Within r²SCAN, CsK2Np2O7 (space group P21/m, no. 11) is found to have a magnetic moment per atom of 0.00 Bohr magnetons per atom.
Within r²SCAN, TaV2AuN (space group P4/mmm, no. 123) is found to have an EFG V_zz (Au) of 9.84 ×10²¹ V/m², an EFG asymmetry parameter η at the Au site of 0.41, a magnitude of the Au quadrupole coupling constant of 130 MHz and a highest zero-field quadrupole resonance frequency of the Au nuclei of 66.9 MHz.
HgAsS2Br (space group P21/m) was studied in r²SCAN+rVV10, where its EFG V_zz (Hg) equals -51.2 ×10²¹ V/m², its EFG asymmetry parameter η at the Hg site equals 0.36, its magnitude of the Hg quadrupole coupling constant equals 479 MHz and its highest zero-field quadrupole resonance frequency of the Hg nuclei equals 245 MHz.
Sr2AgHg (space group Amm2, no. 38) was studied in r²SCAN, where its EFG V_zz (Hg) equals 9.91 ×10²¹ V/m², its EFG asymmetry parameter η at the Hg site equals 0.32, its magnitude of the Hg quadrupole coupling constant equals 92.7 MHz and its highest zero-field quadrupole resonance frequency of the Hg nuclei equals 47.2 MHz.
C18H42O2OsP2 (space group P-1, no. 2) was studied in r²SCAN+rVV10, where its EFG V_zz (Os) equals 50.1 ×10²¹ V/m², its EFG asymmetry parameter η at the Os site equals 0.80, its magnitude of the Os quadrupole coupling constant equals 1043 MHz and its highest zero-field quadrupole resonance frequency of the Os nuclei equals 574 MHz.
Within r²SCAN, Co4Ni15Ge (space group P4/mmm, no. 123) is found to have a ⟨V_Bader⟩(Co) of 10.4 Å^3, a ⟨V_Bader⟩(Ni) of 10.7 Å^3 and a ⟨V_Bader⟩(Ge) of 12.4 Å^3.
Within r²SCAN, TaRhIrPt (space group Pmmm) is found to have an EFG asymmetry parameter η at the Ta site of 0.07.
Holes in HfGeTe (space group P4/nmm, no. 129) was studied in HSE06 with spin–orbit coupling, where its Seebeck coefficient at 300 K and a carrier concentration of 1e+18 cm⁻³ equals -2 uV/K, its Seebeck coefficient at 300 K and a carrier concentration of 1e+19 cm⁻³ equals -2 uV/K and its Seebeck coefficient at 300 K and a carrier concentration of 1e+21 cm⁻³ equals -7 uV/K.
Within r²SCAN with HSE06 band edges, a C-on-O substitution (C_{O}) in Na14Cd2O9 (space group P-3, no. 147) (Wyckoff position 6g (0.04, 0.69, 0.66)) (remark: further charges may be stable) is found to have a (+1/0) defect level below the bottom of the conduction band of 0.38 eV.
The Mössbauer signal from 197Au nuclei in La8CoAu2 (space group C2/m, no. 12) was studied in r²SCAN, where its nuclear quadrupole splitting of Au equals 2.13 mm/s, its EFG V_zz (Au) equals 19.3 ×10²¹ V/m² and its EFG asymmetry parameter η at the Au site equals 0.50.
The Mössbauer signal from 193Ir nuclei in ScMg2Ir (space group Cmcm, no. 63) was studied in r²SCAN, where its nuclear quadrupole splitting of Ir equals 2.48 mm/s, its EFG V_zz (Ir) equals 14.8 ×10²¹ V/m² and its EFG asymmetry parameter η at the Ir site equals 0.75.
Within r²SCAN, the amorphous Ti0.8Hf0.2O1.22N0.52/GaN interface (remark: a learned potential made the glass) is found to have a dielectric layer mass density of 4.913 g/cc and a high-frequency dielectric constant of the insulator of 6.006.
amorphous In0.09As0.15Se0.76 was studied in r²SCAN+rVV10, where its formation energy per atom (E_form) equals -0.099 eV per atom.
CaMnCoSi2 (space group I-4m2) was studied in r²SCAN with spin–orbit coupling, where its magnetic anisotropy constant K equals 0.72 MJ/m³, its E_MCA equals 0.18 meV per magnetic atom, its magnetocrystalline anisotropy field μ₀H_A equals 5.0 T, its hardness parameter κ equals 2.63 and its BH_max limit equals 26 kJ/m³.
Within r²SCAN, CsCl-type SmCd is found to have an E_f of -0.38 eV per atom.
Within r²SCAN+rVV10 with HSE06 band edges, orthorhombic SnS(100) contacted by tetragonal CuAl2(101) (remark: this method failed a lab check: a barrier's change between two metals on one substrate) is found to have a barrier height Φ_Bn of 0.36 eV.
ThBrCl (space group P3m1) was studied in r²SCAN+rVV10, where its cell volume per atom equals 28.0 A^3/atom.
Within r²SCAN, the 197Au Mössbauer spectrum of BaAu2Sn4 (space group P42/mnm) is found to have a nuclear quadrupole splitting of Au of 0.58 mm/s, an EFG V_zz (Au) of 5.41 ×10²¹ V/m² and an EFG asymmetry parameter η at the Au site of 0.33.
MnAu4Zn7 (space group P-1, no. 2) was studied in r²SCAN, where its EFG asymmetry parameter η at the Mn site equals 0.28.
Within r²SCAN, the Mössbauer signal from 193Ir nuclei in Ca2RhIrGe2 (space group Ibam, no. 72) is found to have a nuclear quadrupole splitting of Ir of 0.92 mm/s, an EFG V_zz (Ir) of 5.82 ×10²¹ V/m² and an EFG asymmetry parameter η at the Ir site of 0.39.
Within GW (G0W0@r²SCAN), La2Cu2O2SeS (space group P4mm, no. 99) is found to have a calculated E_g of 2.92 eV.
Within HSE, Sb vacancy in Sb2Te2S (space group R-3m) is found to have a (0/-1) defect level above the top of the valence band of 0.00 eV, a (0/-1) defect level below the bottom of the conduction band of 0.46 eV, a (-1/-2) defect level above the top of the valence band of 0.00 eV, a (-1/-2) defect level below the bottom of the conduction band of 0.46 eV, a (-2/-3) defect level above the top of the valence band of 0.00 eV and a (-2/-3) defect level below the bottom of the conduction band of 0.46 eV.
Within r²SCAN with spin–orbit coupling, BaMnCuAs2 (space group I-4m2, no. 119) is found to have an orbital contribution to the Ba magnetic moment with spins oriented along the c axis of -0.002 μB, an orbital contribution to the Mn magnetic moment with spins oriented along the c axis of 0.015 μB, an orbital moment of Ba for a-axis magnetisation of -0.001 μB, an orbital moment of Mn for a-axis magnetisation of 0.016 μB and an orbital moment of As for a-axis magnetisation of 0.006 μB.
Within r²SCAN, LaRhAu (space group Pmma, no. 51) is found to have an EFG V_zz (Au) of 29.8 ×10²¹ V/m², an EFG asymmetry parameter η at the Au site of 0.94, a magnitude of the Au quadrupole coupling constant of 395 MHz and a highest zero-field quadrupole resonance frequency of the Au nuclei of 225 MHz.